First-principles data

1. FeNi$_{4}$ intermetallic (Immm): r2SCAN real part of the relative permittivity at 633 nm -9.7, imaginary part of the relative permittivity at 633 nm 26
2. Ti4VN4 (I4/m): r2SCAN shortest Ti–N bond length 2.02 Å, shortest V–N bond length 2.10 Å
3. VOF2 (P2): r²SCAN+U ΔE$_{f}$ -2.85 eV/atom
4. rubidium bismuth nickel chloride (RbBiNiCl$_{6}$) (P312): r²SCAN+U+rVV10 shortest Ni–Cl bond length 2.43 Å, shortest Bi–Cl bond length 2.71 Å, shortest Rb–Cl bond length 3.23 Å